First-principles data

Experimentally, unstrained Ne (fcc, Fm-3m) has a band gap of 21.69 eV. With HSE06+D3, we obtain for Ne [Im-3m] (+1% biaxial strain in the (001) plane) a computed smallest direct gap of 14.69 eV, an energy relative to the unstrained cell of 0.037 meV/atom and a mean in-plane stress, positive in tension of -0.006 GPa. Calculations on Ba5Hf4Se13 [I4/mmm, no. 139] with HSE06 yield a computed smallest direct gap of 1.268 eV. With r2SCAN, we obtain for HfS2 [Pca2_1, no. 29] a computed smallest direct gap of 1.769 eV. Calculations on CuAsS [Pbcn, no. 60] with HSE06 yield a computed smallest direct gap of 1.167 eV. With B3LYP, we obtain for Ba3GeS4 [P4/mmm] a computed smallest direct gap of 2.453 eV and a median energy of the optical transitions of 5.369 eV. Calculations on Cd5Hg3S8 [P3m1] (P3m1 order with 25% unlike pairs) with TPSSh yield a computed smallest direct gap of 1.076 eV and a median energy of the optical transitions of 5.746 eV. With ωB97X, we obtain for Li4Cl2IBr [I-4, no. 82] a computed smallest direct gap of 10.14 eV. With TASK, we obtain for CaSbS3 [R-3, no. 148] a computed smallest direct gap of 2.426 eV.